| formula | space group | method | density [g/cm³] | average distance from each atom to its closest neighbor [angstrom] | a-axis lattice constant [angstrom] | b-axis lattice constant [angstrom] | c [angstrom] | lattice parameter β (conventional cell) [deg] |
|---|---|---|---|---|---|---|---|---|
| TaSbO5 | Pm | PBEsol | 6.578 | 1.924 | 3.866 | 3.834 | 6.754 | 105.2 |